| Formula | Symmetry | Functional | Remark | Energy of mixing from BeZnTe2 and CdZnTe2 in the Cm structure [meV/atom] |
|---|---|---|---|---|
| BeCdZn2Te4 | Cm | mBEEF | doubtful: it includes the strain energy of another functional's geometry | 26.23 |